DFT results

Compound, System, Functional, Remark, Result
amorphous SiO2 with 4.1 OH per nm², "band of the antisymmetric Si-O stretch of OH bonded to Si (one mode per cell) at the reacting site before the step (O)2Hf(NEtMe)2* + H2O → (O)2Hf(NEtMe)(OH)* + HNEtMe (earlier: Hf(NEtMe)4 binds at O-H and loses NEtMe as HNEtMe, then the grafted group loses NEtMe as HNEtMe to another O-H), 1.5 nm² cell", r2SCAN+rVV10, "one small patch, and a learned potential made the glass", average bond length for the stretching mode 1.607 Å; bond-parallel Cartesian force constant k∥ between the two bonded atoms 29.6 eV/Å²; share of the assigned vibration in the band 64 %
amorphous InGaZnO4 with 6.9 OH/nm², "band of the O-H stretch of OH bonded to Al and In (one mode per cell) at the reacting site before the step O-H* + O-AlMe2* → (O)2AlMe* + CH4 (earlier: AlMe3 monomer binds at O-H and loses Me as CH4), supercell cross-section 1.2 nm²", r2SCAN+rVV10, "one small patch, and a learned potential made the glass", average bond length for the stretching mode 0.960 Å
β-Si3N4(0001) surface terminated with 6.0 NH2 and 6.0 NH per nm², "band of the antisymmetric N-H stretch of weakly hydrogen-bonded NH2 bonded to Hf and Si (one mode per cell) at the reacting site before the step N-HfCl3* + N2H4 → N-HfCl2(NHNH2)* + HCl (earlier: HfCl4 binds at N-H and loses Cl as HCl), supercell cross-section 1.5 nm²", DFT (PBEsol), -, average bond length for the stretching mode 1.025 Å